Ga hopping along O-Si⁴⁺-O at a Si(110)/SiO2 interface, model E (around 18: Si-O-Si 146° and 124°) with charge +1 by r2SCAN (VASP, on a learned potential's structure, repeats: 2x2x1, spin orbit: False) => E_f (relative to the atom in c-Si and the same-charge host) 3.00 eV
amorphous Ti₀.₃₃(Si,Ge)0.67 contact on Si₀.₅Ge₀.₅ (sample 2) with the Ge atom at site 3 of layer 1 (coordinated to 1 Ti, 2 Ge and 1 Si) replaced by Sn by HSE06 (VASP, unrelaxed) => segregation energy relative to the bulk -0.53 eV, electron SBH shift -0.002 eV